Simulation summary

compound & symmetry & system & theory & remark & intrinsic resistivity at 300 K [micro-ohm cm] \\
\hline
Al4RuY5 & P4/mmm & - & r2SCAN & - & 28.1 \\
AsTi & P63/mmc & uniaxial [11-20] strain of +3% & PBEsol & - & 36.0 \\
Cu2RhZn3 & P4/mmm & - & r2SCAN & - & 6.9 \\
Ir2MoRu4W & Amm2 & - & PBEsol & - & 13.7 \\
AuPtSi2Sr & I-4m2 & - & r2SCAN & - & 38.4 \\
Al4Ca3Sn2 & P-62m & - & r2SCAN & - & 28.2 \\
CuLaNiSi & P63mc & - & PBEsol & - & 33.9 \\
AgCuSc & I4mm & - & PBEsol & - & 10.7 \\
C2GeMo4Sn & P-6m2 & constrained to the Mo4AlGeC2 lattice & r2SCAN & - & 44.2 \\
VRh & Cmcm & - & r2SCAN & doubtful & 56.3 \\
CaZn2 & Fd-3m & - & PBEsol & - & 16.2 \\
CuIr5 & P4/mmm & - & r2SCAN & - & 8.6 \\
AuCu2Sn & I-4m2 & - & r2SCAN & - & 12.1 \\
GaInTiZr & P4mm & - & PBEsol & - & 20.7 \\
Ti2RhC & P63/mmc & on the lattice of V2RhC & r2SCAN & - & 10.8 \\
CdInNSc2 & P4/mmm & - & PBEsol & - & 25.6 \\
AgCu3 & Cmmm & - & r2SCAN & - & 2.4 \\
AuBaGe3 & I4mm & - & r2SCAN & - & 20.7 \\
VB3 & R-3m & - & r2SCAN & - & 36.1 \\
SbTa2Ti & P42/mmc & constrained to the TiV2Sb lattice & r2SCAN & - & 61.2 \\
AlCuNi4P & P4/mmm & constrained to the PdNi4AlP lattice & PBEsol & - & 9.3 \\
Co2MoTaW2 & Fmm2 & - & PBEsol & - & 61.0 \\
AlTiZr2 & P4/mmm & - & PBEsol & - & 51.5 \\
Mo5Nb3 & P4mm & - & r2SCAN & - & 6.1 \\